{"formula": "β-Si3N4(0001) with 6.0 NH2 and 6.0 NH per nm²", "case": "band of the symmetric N-H stretch of weakly hydrogen-bonded NH2 bonded to Si (4 modes per cell) at the reacting site before the step N-H* + SiMe3(NMe2) → N-SiMe2(NMe2)* + CH4, 1.5 nm² cell", "xc": "r2SCAN+rVV10", "remark": "such values missed their lab check in r2SCAN+rVV10; rough for a hydrogen-bonded group", "anharmonic frequency (Morse estimate) [cm⁻¹]": 3340}
{"formula": "NH2-functionalized (101) face of α-cristobalite SiO2 (4.9 groups/nm²)", "case": "band of the symmetric N-H stretch of weakly hydrogen-bonded NH2 bonded to Si (the lower in wavenumber of 2 such; 4 modes per cell), 1.6 nm² supercell", "xc": "r2SCAN+rVV10", "remark": "such values missed their lab check in r2SCAN+rVV10; one of several forms of this termination; rough for a hydrogen-bonded group", "anharmonic frequency (Morse estimate) [cm⁻¹]": 3257}
{"formula": "hydroxylated alpha-Al2O3 (0001) carrying 15.3 × 10¹⁴ bridging OH/cm²", "case": "band of the O-H stretch of weakly hydrogen-bonded OH bonded to two Al (2 modes per cell) at the reacting site after the step O-H* + SiCl4 → O-SiCl3* + HCl, 1.4 nm² supercell", "xc": "r2SCAN+rVV10", "remark": "such values missed their lab check in r2SCAN+rVV10; the product may have lower forms; rough for a hydrogen-bonded group", "anharmonic frequency (Morse estimate) [cm⁻¹]": 3619}